First-principles data

Calculations on a Ta$_{\mathrm{i}}$ center in monoclinic zirconium(IV) oxide (space group No. 14) with DFT (r2SCAN) yield a minimum Ta–O interatomic distance in charge state +5 of 1.90 Å, a minimum Ta–O interatomic distance in charge state +4 of 1.96 Å, a minimum Ta–O interatomic distance in charge state +3 of 1.94 Å, a minimum Ta–O interatomic distance in charge state +2 of 2.07 Å and a minimum Ta–O interatomic distance in charge state +1 of 2.11 Å.
With hybrid DFT (HSE06), we obtain for a Ta$_{\mathrm{Ti}}$ center in tetragonal barium metatitanate (remark: the perfect host is probably unstable at 0 K) a minimum Ta–O interatomic distance in charge state +1 of 1.89 Å and an off-center distance of the Ta dopant, charge state +1 of 0.09 Å.
With DD-RSH-CAM, we obtain for a Ta$_{\mathrm{Hf}}$ center in hafnium zirconate (space group No. 65) a minimum Ta–O interatomic distance in charge state -3 of 2.00 Å and an off-center distance of the Ta dopant, charge state -3 of 0.37 Å.
Calculations on a Ta$_{\mathrm{i}}$ center in rutile (titanium(IV) oxide) with DFT (r2SCAN) (remark: this charge state isn't settled) yield a minimum Ta–O interatomic distance in charge state +4 of 1.88 Å.